First-principles data

1. gaseous RhC5H3N2O2, the monomer of Rh2(C3H3N2)2(CO)4 (C3H3N2 has SMILES c1cn[n-]c1), from the crystal with space group Pnma, 4 formula units per primitive cell: rev-vdW-DF2 dipole moment μ 2.41 D
2. orthorhombic Rh2 Si1 in Pnma, 0.2 at.% excess Rh: PBEsol + transition-state theory with r2SCAN vibrations (remark: the same calculation in r2SCAN missed its lab check on diffusion in compounds; a lower path may exist) E_a(Si, ∥ c, 300 °C) for net transport, non-tracer 3.68 eV, log₁₀ of the c-axis Si diffusivity for net mass transport (not the tracer diffusivity) in cm²/s at 100 °C -51.8, log₁₀ of the c-axis Si diffusivity for net mass transport (not the tracer diffusivity) in cm²/s at 300 °C -34.8, log₁₀ of the c-axis Si diffusivity for net mass transport (not the tracer diffusivity) in cm²/s at 400 °C -29.9
3. W single atom on free-standing 1L h-BN with a four-atom vacancy cluster (one N plus three neighbours) terminated by 6 H, one per rim atom: r2SCAN+rVV10 (remark: not checked against measurements; assumes that the spin changes freely) trans-sheet penetration energy barrier measured from the as-landed position 1.23 eV
4. C2H4_ads on rhodium (211): optB88-vdW//rev-vdW-DF2 (remark: the same calculation in rev-vdW-DF2 missed its lab check) E_ads (negative if bound) -1.56 eV, E_f (vs. CH4(g), H2(g)) 0.75 eV
5. Al(OH)2 + H channel of gas-phase AlH(OH)2 dissociation: ωB97M-V//ωB97X-D3(BJ) (remark: not checked against measurements) bond dissociation energy at 0 K 3.72 eV
6. gaseous molybdenum hexafluoride (MoF6), F atom (bonded to Mo; one of 6 alike), isolated molecule: r2SCAN+rVV10 F–Mo bond length 1.83 Å
7. Si(100)-(2×1):H (one H on each dimer atom) with 0.8 H per nm² replaced by I, 1.18 nm² cell: r2SCAN+rVV10 (remark: this method missed its lab check on level shifts) vacuum-referenced VBM of the slab's upper half -5.41 eV, conduction band minimum of the slab's upper half relative to vacuum -3.97 eV
8. isolated neutral Ge–Ba atom pair, lowest electronic state found, spin-unrestricted: scalar-relativistic r2SCAN net number of unpaired electrons at 0.3 Å 0.00, net number of unpaired electrons at 0.35 Å 0.00, net number of unpaired electrons at 0.4 Å 2, net number of unpaired electrons at 0.5 Å 2, net number of unpaired electrons at 0.6 Å 6, net number of unpaired electrons at 0.7 Å 4
9. non-crystalline In–Ga–Zn oxide with [In]:[Ga]:[Zn] = 1:3:6, O atom (of a hydroxyl; neighbours Zn at 2.04 Å (which has 5 O), Zn at 2.05 Å (4 O), Ga at 2.11 Å (5 O); H at 0.974 Å; 0.97 Å from the defect) at interstitial H (charge -1; as a hydroxyl; nearest metals Zn at 2.5 Å, Zn at 2.6 Å, Zn at 2.7 Å, Ga at 2.8 Å and Ga at 2.8 Å): HSE06 ΔSCF on r2SCAN geometries (remark: a learned potential made the glass; metals trap two of the electrons, and in HSE06 such forms are almost never as stable as charge +1; without the cell's charged background, about 0.2 eV higher per unit of positive charge) O 1s core-level binding energy shift relative to the O average in the defect-free film 1.48 eV
10. amorphous In-Ga-Zn oxide (In:Ga:Zn = 1:1:2), Zn atom (neighbours O at 1.93, 2.02, 2.02 and 2.03 Å; nearest metal Zn at 2.93 Å; 3.92 Å from the defect) at interstitial H (charge +1; as a hydroxyl; nearest metals Zn at 2.3 Å, In at 2.5 Å, Zn at 2.6 Å, In at 2.7 Å and Zn at 3.2 Å): r2SCAN ΔSCF (remark: not checked against measurements; a learned potential made the glass; without the cell's charged background, about 0.2 eV higher per unit of positive charge) Zn 2p core-level binding energy shift relative to the Zn average in the defect-free film -0.09 eV
11. P substituting for Ti at the coincidence interface of C54 TiSi2(001) with Si-terminated 3C-SiC(111), substituting for Ti 1.0 Å from the interface plane, one solute atom per 0.59 nm², matched at 3:7 surface cells, rotated by 10.7°, SiC strained by 1.6% and 1%, with a the shortest axis and c the longest: r2SCAN (remark: not checked against measurements; an idealized interface, with no sites tried inside the SiC; the two sides sheared, so it depends on the coverage; the solute relaxes over 1 Å off that site) impurity segregation energy with respect to a substitutional lattice site in bulk TiSi2 (negative if bound) -2.91 eV
12. adsorbed SiBrCl on Si-terminated TaSi2(10-12): RPBE//rev-vdW-DF2 (remark: the same calculation in rev-vdW-DF2 missed its lab check) ΔE_form (ref. HCl(g), SiH4(g), HBr(g), H2(g)) -1.46 eV
13. slab model of the antipolar orthorhombic Pbca HfO2 (001) surface (free-standing, 6 cation layers), indexed on a 10.0 × 5.2 × 5.0 Å cell, in-plane lattice relaxed, with areas as cut, bare: r2SCAN+rVV10 (remark: not checked against measurements) mean metal–ligand bond distance ⟨d⟩ in metal layer 1 numbered from the surface and averaged over the two faces 2.076 Å, mean metal–ligand bond distance ⟨d⟩ in metal layer 2 numbered from the surface and averaged over the two faces 2.130 Å, mean metal–ligand bond distance ⟨d⟩ in metal layer 3 numbered from the surface and averaged over the two faces 2.132 Å
14. CoOBr + Br channel of gas-phase CoOBr2 dissociation: r2SCAN-D4//ωB97X-D3(BJ) (remark: not checked against measurements; the double hybrid and the other functionals disagree) bond dissociation energy at 0 K 1.99 eV
15. (001)-oriented freestanding β-Ga2O3 (C2/m) film 8 cation layers thick, indexed on a 12.2 × 3.0 × 5.8 Å cell, bare: r2SCAN+rVV10 (remark: the same calculation in HSE06 missed its lab check; the k-mesh can miss a band edge) ionisation energy I from bulk E_v (mean of top and bottom faces) 9.70 eV
16. single Ru adatom on a 2-ML pseudomorphic Au film on Ru(0001): PBEsol (remark: not checked against measurements; the adatom is metastable, as it's lower once it enters or rearranges the surface; the added element's arrangement is assumed) adatom migration barrier for hopping in the most favorable direction 0.300 eV
17. wurtzite-type Al0.75Sc0.25N with gallium substituted on 8.33% of the cation sites, (0001) film at +3% biaxial strain, one quasi-random Al32Sc12Ga4N48 cell: LDA (remark: not checked against measurements) longitudinal acoustic velocity along c (open circuit) 8.33 km/s
18. InGaZnO4 in the amorphous state, O atom (bonded to 1 In, 1 Ga and 1 Zn; 3.35 Å from the defect) at an O vacancy (charge 0; the missing O was bonded to 2 In and 2 Zn; nearest metals In at 1.4 Å, Zn at 1.8 Å, In at 2.4 Å, Zn at 2.8 Å and In at 3.8 Å): r2SCAN (remark: such values missed their lab check; a learned potential made the glass) oxygen-17 quadrupolar coupling C_Q 4.40 MHz, electric field gradient asymmetry parameter 0.79
19. homogeneous gas reaction CrO2Cl2 + HCl → CrO(OH)Cl3 (addition route): r2SCAN-D4//ωB97X-D3(BJ) (remark: not checked against measurements) enthalpy of reaction at 298 K 68.9 kJ mol⁻¹
20. the aqueous cleavage of the Si-O bond of Si(OSiH3)2(OH)-OSiH3 (a cluster model of SiO2) by acid hydrolysis with H3O⁺, 3 further explicit waters, etchant at 1 mol/L, associative path: DLPNO-CCSD(T)/CBS//B3LYP-D4 plus ωB97M-V/SMD solvation (remark: this method missed its lab check; probably too high, as the hydronium must stay beside the bond) activation free energy at 25 °C (largest rise from the reactants or any earlier minimum) 97.1 kJ mol⁻¹, log10(k_Eyring/s⁻¹) per bond at 25 °C with 1 mol/L etchant -4.2
21. gas-phase reaction GeH2(NMe2)2 → GeH(NMe2)2 + H: PBE0-D3(BJ) reactant Ge-H distance to the leaving group 1.539 Å, summed Wiberg-Mayer bond order to the departing ligand 0.89, relaxed force constant of the cleaved bond, before cleavage 253 N/m, net Bader charge on the leaving group in the reactant -0.37 e, non-ZPE-corrected dissociation energy to fragments in their unrelaxed geometries 346 kJ mol⁻¹
22. wurtzite Ga0.75Sc0.25N with In on 16.7% of the cation sites, stress-free, one quasi-random Ga28Sc12In8N48 cell, uniform polarization reversal through the layered hexagonal structure: r2SCAN+rVV10 average anion displacement during polarization switching, measured against the cations 1.238 Å, average dynamical charge per anion along the switching path -2.99 e
23. substrate-free ZrO2 film with a thickness of 8 cation layers, cut parallel to the (110) plane of the polar Pca21 crystal, polar axis c, with 3 NH3 taken up on each face per 37 Å² cell: r2SCAN+rVV10 (remark: not checked against measurements) E_surf (mean of both faces, relative to the crystal and free NH3 at 0 K) 0.3 J/m^2, excess energy over the bulk monoclinic (P21/c) polymorph and free NH3 molecules at 0 K 127.3 meV per cation, energy of the parent bulk crystal relative to the bulk monoclinic (P21/c) phase 34.8 meV per cation, E_ads per NH3 on the clean slab (negative if exothermic) -1.211 eV
24. CH3NHCH2* ⟶ CH3NHCH* + H* at the Ni-terminated (100) facet of δ-phase Ni2Si (lattice constants b < a < c): RPBE//rev-vdW-DF2 (remark: not checked against measurements) reaction energy with each species adsorbed separately 0.36 eV